First-principles data

We ran HSE06 on r2SCAN geometries on an In atom (bonded to 4 O; 3.29 Å from the defect) at an O vacancy holding one H (charge -1; as H on metal; the missing O was bonded to 1 In, 1 Ga and 2 Zn; nearest metals Ga at 1.9 Å, Zn at 2.0 Å, In at 2.2 Å, Zn at 2.7 Å and Ga at 3.5 Å) in low-density a-InGaZnO4 (ρ = 5.53 g/cm³) (remark: such values missed their lab check, which had only other elements; a learned potential made the glass; it may ionize in a larger cell; metals trap two of the electrons, and in HSE06 such forms are almost never as stable as charge +1) and found that its C_Q(¹¹⁵In) is -211 MHz.